First-principles data

* single titanium atom on the (110) face of copper: transition-state theory on RPBE with r2SCAN+rVV10's prefactor (remark: the same calculation in r2SCAN+rVV10 missed its lab check on barriers; the adatom is metastable, as it's lower once it enters or rearranges the surface; the prefactor is assumed, and may be tenfold off; only a scale, as the barrier is under 3 kT) rate constant k_ex(100 °C) per path for exchange with a surface atom 1.9e+11 s⁻¹, rate constant k_ex(250 °C) per path for exchange with a surface atom 4e+11 s⁻¹, rate constant k_ex(400 °C) per path for exchange with a surface atom 6.1e+11 s⁻¹